DFT results

- magnesium oxide, vacancy–N defect pair (V_{Mg}–N_{O}), charge -1, spin 1, about C2v symmetry, nucleus: Mg with 5 O at 2.03 to 2.15 Å and 1 N at 2.19 Å, 2.19 Å from the atom with the most spin, mean of 4 alike: r²SCAN on HSE06 geometries (remark: the isotropic part lacks core polarization) ²⁵Mg Fermi contact term a_iso 1.75 MHz, anisotropic ²⁵Mg hyperfine coupling constant b (A∥ = a + 2b) -0.50 MHz